{"compound": "TiGe2O6", "space_group": "C2", "system": "(001) surface, 17.3 Å film", "method": "revPBE", "ionization energy [eV]": 8.10}
{"compound": "CdCuAl4O8", "space_group": "F-43m", "method": "r2SCAN", "remark": "doubtful: the average over energy may be far from the value at the Fermi level itself, and can even change the other way", "electronic density of states near the Fermi level (within about 0.4 eV) [states/eV per atom]": 0.223, "spin polarisation of the electronic states near the Fermi level [%]": -97.02}